Simulation summary

fluorinated monoclinic HfO2(-111) at a coverage of 18.3 F nm⁻², one impact of a neutral 25 eV Xe atom, incident along the surface normal, aim point 0.1 Å from the topmost Hf, trajectory 0.54 Å from F (1.8 Å above the top) and 0.10 Å from a top Hf, T = 0 K / r2SCAN molecular dynamics (remark: the total energy wasn't well conserved; one trajectory, not a mean) / maximum recoil energy of any O target atom: 0.54 eV / maximum recoil energy of any Hf target atom: 6.24 eV / maximum recoil energy of any F target atom: 7.47 eV